{"compound": "MgO", "space_group": "#225", "system": "complex of aluminum substituting for magnesium and titanium substituting for magnesium, charge 0, spin 3/2, about C2v symmetry, nucleus: Mg with 6 O at 2.09 to 2.33 Å, 2.95 Å from the atom with the most spin, mean of 2 alike", "method": "hybrid DFT (HSE06)", "remark": "the isotropic part lacks core polarization", "²⁵Mg isotropic hyperfine coupling constant [MHz]": -1.99, "anisotropic ²⁵Mg hyperfine coupling constant b (A∥ = a + 2b) [MHz]": -0.28}
{"compound": "corundum (Al₂O₃)", "system": "complex of magnesium substituting for aluminum and yttrium substituting for aluminum, charge 0, spin 1/2, about C1 symmetry, nucleus: Mg with 6 O at 1.90 to 2.30 Å, part of the defect, 2.3 Å from the atom with the most spin", "method": "DD-PBE0 on HSE06 geometries", "remark": "the isotropic part lacks core polarization", "²⁵Mg isotropic hyperfine coupling constant [MHz]": 3.33, "anisotropic ²⁵Mg hyperfine coupling constant b (A∥ = a + 2b) [MHz]": -0.15}